## Pd2In3 (space group P-3m1), +1.2% biaxial strain in the (0001) plane
DFT-PBEsol results
calculated band gap: 0.00 eV

## Rh3Co (space group Pm-3m, No. 221), +1.5% [110] uniaxial strain
OFR2 results
net magnetic moment: 0.76 μB per atom

## TiVNi2Si4 (space group P4/mmm, No. 123), P4/mmm configuration, 67% heteroatomic pairs
DFT-PBEsol results
volume: 12.0 Å³ per atom

## SrCu2O3 (space group Pmmn, No. 59), P = 20 GPa
DFT-HSE06 results
density of states within about 0.4 eV of the Fermi level: 0.193 states/eV per atom